formula  symmetry  theory  result
C22H26Cl2N6Pd  P-1  r²SCAN+rVV10  carbon 2p occupation number per atom 2.9; centroid of the occupied C 2p PDOS (E_VBM = 0) -5.13 eV; chlorine 3p occupation number per atom 5.5; centroid of the occupied Cl 3p PDOS (E_VBM = 0) -1.76 eV
In2Cu4MgSc  P4/mmm  r2SCAN  scandium 3d occupation number per atom 2.0; centre of gravity of the occupied Sc 3d states with respect to the Fermi energy -2.16 eV; copper 3d occupation number per atom 9.8; centre of gravity of the occupied Cu 3d states with respect to the Fermi energy -3.40 eV; indium 5s occupation number per atom 1.3; centre of gravity of the occupied In 5s states with respect to the Fermi energy -6.46 eV
C2H7Cl2MnNO2  C2/c  r²SCAN+U+rVV10  nitrogen 2p occupation number per atom 4.2; centroid of the occupied N 2p PDOS (E_VBM = 0) -8.16 eV; hydrogen 1s occupation number per atom 0.5; centroid of the occupied H 1s PDOS (E_VBM = 0) -6.81 eV; manganese 3d occupation number per atom 5.2; centroid of the occupied Mn 3d PDOS (E_VBM = 0) -2.53 eV
Rh3TiHf4  Pmmm  r2SCAN  hafnium 5d occupation number per atom 2.9; centre of gravity of the occupied Hf 5d states with respect to the Fermi energy -2.78 eV; titanium 3d occupation number per atom 3.0; centre of gravity of the occupied Ti 3d states with respect to the Fermi energy -1.39 eV; rhodium 4d occupation number per atom 8.3; centre of gravity of the occupied Rh 4d states with respect to the Fermi energy -3.44 eV
C4H6N2OS  P2_12_12_1  r²SCAN+rVV10  carbon 2p occupation number per atom 2.9; centroid of the occupied C 2p PDOS (E_VBM = 0) -5.00 eV; hydrogen 1s occupation number per atom 0.6; centroid of the occupied H 1s PDOS (E_VBM = 0) -6.41 eV; oxygen 2p occupation number per atom 4.8; centroid of the occupied O 2p PDOS (E_VBM = 0) -2.79 eV
AgPd5Mg2  Pbam  r2SCAN  palladium 4d occupation number per atom 9.5; centre of gravity of the occupied Pd 4d states with respect to the Fermi energy -2.41 eV; silver 4d occupation number per atom 9.8; centre of gravity of the occupied Ag 4d states with respect to the Fermi energy -4.63 eV
TlBaRb2As2  Pmc2_1  r²SCAN+rVV10  thallium 6p occupation number per atom 1.9; arsenic 4s occupation number per atom 1.7; centre of gravity of the occupied As 4s states with respect to the Fermi energy -9.85 eV; arsenic 4p occupation number per atom 4.3; centre of gravity of the occupied As 4p states with respect to the Fermi energy -1.64 eV
Sr2Mg3GaSn4  P-4m2  r2SCAN  tin 5p occupation number per atom 3.7; centre of gravity of the occupied Sn 5p states with respect to the Fermi energy -2.43 eV
MoTl2CsCl8  P2/m  r²SCAN+U+rVV10  cesium 5p occupation number per atom 6.0; centroid of the occupied Cs 5p PDOS (E_VBM = 0) -7.00 eV; thallium 6s occupation number per atom 1.6; centroid of the occupied Tl 6s PDOS (E_VBM = 0) -4.15 eV; thallium 6p occupation number per atom 1.0; molybdenum 4d occupation number per atom 4.5
CoCrTi2  P4/mmm  r2SCAN  titanium 3d occupation number per atom 2.9; centre of gravity of the occupied Ti 3d states with respect to the Fermi energy -1.89 eV; chromium 3d occupation number per atom 5.3; centre of gravity of the occupied Cr 3d states with respect to the Fermi energy -1.63 eV; cobalt 3d occupation number per atom 7.8; centre of gravity of the occupied Co 3d states with respect to the Fermi energy -2.34 eV
V2BiNa3O8  P2_1/c  r2SCAN  bismuth 6s occupation number per atom 1.8; centroid of the occupied Bi 6s PDOS (E_VBM = 0) -7.82 eV; bismuth 6p occupation number per atom 1.2; centroid of the occupied Bi 6p PDOS (E_VBM = 0) -4.17 eV; vanadium 3d occupation number per atom 3.0; centroid of the occupied V 3d PDOS (E_VBM = 0) -3.46 eV
Ga8RuZr2  P4/mmm  r2SCAN  zirconium 4d occupation number per atom 3.3; centre of gravity of the occupied Zr 4d states with respect to the Fermi energy -2.85 eV; ruthenium 4d occupation number per atom 7.6; centre of gravity of the occupied Ru 4d states with respect to the Fermi energy -2.75 eV; gallium 4s occupation number per atom 1.0; centre of gravity of the occupied Ga 4s states with respect to the Fermi energy -6.92 eV